crystal & system & functional & remark & result \\
\hline
low-density amorphous structure of InGaZnO4 at 5.24 grams per cubic centimetre & O atom (bonded to 1 In, 1 Ga and 1 Zn; 3.56 Å from the defect) at an O vacancy (charge +2; the missing O was bonded to 1 In and 3 Zn; nearest metals In at 2.2 Å, Zn at 2.3 Å, Zn at 2.4 Å, Zn at 2.5 Å and Ga at 3.6 Å) & HSE06 on r²SCAN geometries & such values missed their lab check; a learned potential made the glass; includes a lasting rearrangement of the glass & ¹⁷O C_Q 5.04 MHz \\
amorphous multicomponent oxide with In, Ga and Zn cations in a mole ratio of 4:2:3 & O atom (bonded to 2 In and 2 Ga at 1.98 to 2.40 Å), melt-quench model no. 3, without defects & DFT (r2SCAN) & such values missed their lab check; a learned potential made the glass & ¹⁷O C_Q -2.53 MHz; asymmetry ηQ of the quadrupole coupling tensor 0.47 \\
amorphous In-Ga-Zn oxide (In:Ga:Zn = 3:1:1) & O atom (bonded to 2 In, 1 Ga and 1 Zn at 1.98 to 2.20 Å), defect-free, quenched sample 1 & DFT (r2SCAN) & such values missed their lab check; a learned potential made the glass & ¹⁷O C_Q -1.61 MHz; asymmetry ηQ of the quadrupole coupling tensor 0.88 \\
amorphous In-Zn oxide (In:Zn = 2:1) & O atom (bonded to 3 In and 1 Zn; 3.49 Å from the defect) at interstitial H (charge +1; as a hydroxyl; nearest metals Zn at 2.3 Å, In at 2.6 Å, In at 2.7 Å, In at 2.8 Å and In at 2.8 Å) & LAK on r²SCAN geometries & such values missed their lab check; a learned potential made the glass & ¹⁷O C_Q -2.64 MHz \\
amorphous multicomponent oxide with In, Ga and Zn cations in a mole ratio of 10:1:1 & O atom (bonded to 2 In and 1 Ga; 2.86 Å from the defect) at an O vacancy holding two H (charge 0; as two H on metals; the missing O was bonded to 3 In; nearest metals In at 1.7 Å, In at 2.3 Å, In at 2.3 Å, In at 3.1 Å and In at 3.6 Å) & LAK on r²SCAN geometries & such values missed their lab check; a learned potential made the glass & ¹⁷O C_Q 4.92 MHz \\
amorphous In-Ga-Zn oxide (In:Ga:Zn = 1:1:4) & O atom (bonded to 1 Ga and 2 Zn; 3.72 Å from the defect) at interstitial H (charge -1; as a hydroxyl; nearest metals Zn at 2.4 Å, Zn at 2.6 Å, Zn at 2.6 Å, Ga at 2.7 Å and In at 2.7 Å) & HSE06 on r²SCAN geometries & such values missed their lab check; a learned potential made the glass; the structure isn't a minimum in HSE06; it may ionize in a larger cell; metals trap two of the electrons, and in HSE06 such forms are almost never as stable as charge +1 & ¹⁷O C_Q 4.42 MHz \\
amorphous multicomponent oxide with In, Ga and Zn cations in a mole ratio of 5:1:6 & O atom (bonded to 1 In and 2 Zn; 3.16 Å from the defect) at an O vacancy holding one H (charge -1; as H on metal; the missing O was bonded to 1 In, 1 Ga and 1 Zn; nearest metals Ga at 1.6 Å, In at 2.2 Å, Zn at 2.9 Å, In at 3.3 Å and In at 3.5 Å) & LAK on r²SCAN geometries & such values missed their lab check; a learned potential made the glass; it may ionize in a larger cell; metals trap two of the electrons, and in HSE06 such forms are almost never as stable as charge +1 & ¹⁷O C_Q 4.36 MHz \\
amorphous indium-gallium oxide (1:2 In:Ga) & O atom (bonded to 2 In and 1 Ga; 2.37 Å from the defect) at interstitial H (charge -1; as a hydroxyl; nearest metals In at 2.6 Å, In at 2.7 Å, Ga at 2.9 Å, Ga at 3.0 Å and Ga at 3.2 Å) & DFT (r2SCAN) & such values missed their lab check; a learned potential made the glass; metals trap two of the electrons, and in HSE06 such forms are almost never as stable as charge +1; includes a lasting rearrangement of the glass & ¹⁷O C_Q 6.51 MHz; asymmetry ηQ of the quadrupole coupling tensor 0.27 \\
amorphous indium-zinc oxide (1:3 In:Zn) & O atom (bonded to 1 In and 3 Zn at 1.96 to 2.10 Å), melt-quench model no. 3, without defects & LAK on r²SCAN geometries & such values missed their lab check; a learned potential made the glass & ¹⁷O C_Q 1.44 MHz \\
amorphous multicomponent oxide with In, Ga and Zn cations in a mole ratio of 2:2:1 & O atom (bonded to 2 Ga and 1 Zn at 1.84 to 1.95 Å), melt-quench model no. 8, without defects & LAK on r²SCAN geometries & such values missed their lab check; a learned potential made the glass & ¹⁷O C_Q 4.74 MHz \\
amorphous multicomponent oxide with In, Ga and Zn cations in a mole ratio of 2:1:1 & O atom (bonded to 3 In and 1 Zn at 1.98 to 2.31 Å), melt-quench model no. 7, without defects & DFT (r2SCAN) & such values missed their lab check; a learned potential made the glass & ¹⁷O C_Q -2.20 MHz; asymmetry ηQ of the quadrupole coupling tensor 0.40 \\
a-In2O3 & O atom (neighbours In at 2.10 Å (which has 5 O), In at 2.10 Å (5 O), In at 2.10 Å (5 O); 3.16 Å from the defect) at an O vacancy (charge +2; the missing O was bonded to 3 In; nearest metals In at 2.1 Å, In at 2.1 Å, In at 2.3 Å, In at 3.5 Å and In at 3.6 Å) & DFT (r2SCAN) & such values missed their lab check; a learned potential made the glass; includes a lasting rearrangement of the glass & ¹⁷O C_Q 6.19 MHz; asymmetry ηQ of the quadrupole coupling tensor 0.28 \\
amorphous In-Ga-Zn oxide (In:Ga:Zn = 1:4:1) & O atom (bonded to 3 Ga; 2.13 Å from the defect) at an O vacancy (charge 0; the missing O was bonded to 3 Ga; nearest metals Ga at 1.4 Å, Ga at 1.6 Å, Ga at 2.1 Å, Ga at 2.8 Å and Ga at 3.4 Å) & HSE06 on r²SCAN geometries & such values missed their lab check; a learned potential made the glass & ¹⁷O C_Q 6.15 MHz \\
amorphous multicomponent oxide with In, Ga and Zn cations in a mole ratio of 1:3:2 & O atom (bonded to 1 In and 2 Ga; 3.30 Å from the defect) at an O vacancy holding one H (charge +1; as H on metal; the missing O was bonded to 2 Ga and 1 Zn; nearest metals Ga at 1.7 Å, Zn at 1.9 Å, Ga at 2.1 Å, Ga at 2.9 Å and In at 3.5 Å) & HSE06 on r²SCAN geometries & such values missed their lab check; a learned potential made the glass & ¹⁷O C_Q 4.73 MHz \\
amorphous In-Ga-Zn oxide (In:Ga:Zn = 3:1:2) & O atom (bonded to 1 In and 2 Ga; 2.74 Å from the defect) at an O vacancy holding two H (charge +2; as one H on metal and a hydroxyl; the missing O was bonded to 2 In and 1 Ga; nearest metals Ga at 1.8 Å, In at 2.2 Å, In at 2.4 Å, Ga at 3.4 Å and Zn at 3.5 Å) & LAK on r²SCAN geometries & such values missed their lab check; a learned potential made the glass & ¹⁷O C_Q 4.05 MHz \\
amorphous multicomponent oxide with In, Ga and Zn cations in a mole ratio of 5:1:3 & O atom (bonded to 3 In; 1.91 Å from the defect) at interstitial H (charge +1; as a hydroxyl; nearest metals In at 2.3 Å, In at 2.5 Å, In at 2.6 Å, Ga at 2.6 Å and In at 3.2 Å) & DFT (r2SCAN) & such values missed their lab check; a learned potential made the glass & ¹⁷O C_Q 4.76 MHz; asymmetry ηQ of the quadrupole coupling tensor 0.87 \\
amorphous multicomponent oxide with In, Ga and Zn cations in a mole ratio of 1:1:2 & O atom (bonded to 2 In and 1 Ga; 4.00 Å from the defect) at an O vacancy holding one H (charge +1; as H on metal; the missing O was bonded to 1 In and 2 Zn; nearest metals Zn at 1.8 Å, In at 2.0 Å, Zn at 2.8 Å, Zn at 2.9 Å and Zn at 3.0 Å) & DFT (r2SCAN) & such values missed their lab check; a learned potential made the glass & ¹⁷O C_Q 5.16 MHz; asymmetry ηQ of the quadrupole coupling tensor 0.57 \\
amorphous gallium-zinc oxide (5:1 Ga:Zn) & O atom (bonded to 3 Ga; 2.94 Å from the defect) at interstitial H (charge +1; as a hydroxyl; nearest metals Ga at 2.4 Å, Zn at 2.4 Å, Ga at 2.6 Å, Ga at 3.1 Å and Ga at 3.2 Å) & LAK on r²SCAN geometries & such values missed their lab check; a learned potential made the glass & ¹⁷O C_Q 5.20 MHz \\
amorphous In-Zn oxide (In:Zn = 1:2) & O atom (bonded to 3 Zn; 1.53 Å from the defect) at interstitial H (charge +1; as a hydroxyl; nearest metals Zn at 2.3 Å, Zn at 2.4 Å, In at 2.4 Å, Zn at 2.4 Å and In at 2.8 Å) & HSE06 on r²SCAN geometries & such values missed their lab check; a learned potential made the glass & ¹⁷O C_Q 3.53 MHz \\